DFT-HSE06 predicts that osmium substituting for hafnium (Os<sub>Hf</sub>) in baddeleyite-type hafnium oxide (charge 0, spin 1, about C1 symmetry, nucleus: O with 1 Os at 2.09 Å and 3 Hf at 2.16 to 2.29 Å, 2.09 Å from the atom with the most spin) has a principal component of A(¹⁷O) with the smallest absolute value of -0.61 MHz, a ¹⁷O principal hyperfine coupling constant (middle by magnitude) of -8.04 MHz, a ¹⁷O A-tensor eigenvalue of largest magnitude of -9.86 MHz and a core-polarization contribution to the ¹⁷O isotropic hyperfine coupling constant of 2.85 MHz.

PBEsol ΔSCF on r2SCAN+rVV10 geometries predicts that a C atom (in C4H10O2Sb; bonded to 3 H and C; one of 2 alike) of the adsorbed product of the step Si-H* + Sb(OEt)3 → Si-Sb(OEt)2* + EtOH on silicon (100) surface in the 2×1 reconstruction with one hydrogen atom bonded to each dimer atom (adsorbed at a surface density of 0.85 × 10¹⁴ per cm²) (remark: not checked against measurements; the product may have lower forms; less sure, as electrons probably drifted into a level that the hole pulls down) has a core-level C 1s binding-energy shift (relative to C bonded to 3 H and C in gaseous Sb(OEt)3) of -1.00 eV.